DFT results

r2SCAN gives FeSrN2 [P21/c, monoclinic] a volume of 14.6 A^3/atom.
r2SCAN+SOC gives free holes in Al3ScC3 [P63/mmc, hexagonal] (remark: The undoped crystal's own electrons and holes change the coefficient by 10 μV/K or more up to 10¹⁹ per cm³ at 600 K and up to 10²⁰ at 900 K, and the second set's often at heavier doping and lower temperature too. Those values, of which some even have their sign reversed, hang on the gap, and on giving electrons and holes the same relaxation time. r2SCAN usually makes a gap too narrow. HSE06 gives these bands a gap of 0.74 eV) a S (300 K, doping 1e+21 cm⁻³) of 34 uV/K.
r2SCAN predicts that Al3PtZr2 [R-3m, rhombohedral] has a lowest plasmon energy ħω_pl of 16.46 eV and a hyperbolic bandwidth of 0.00 eV.
r2SCAN+rVV10 predicts that Hg2TeSe [I-42d, tetragonal] has a zz component of the Hg electric-field-gradient tensor in its principal axis system of -1.65 ×10²¹ V/m², an electric field gradient asymmetry η at the mercury nucleus of 0.51, a modulus of the mercury nuclear quadrupole coupling e²Qq/h of 15.5 MHz and a highest Hg NQR frequency of 8.06 MHz.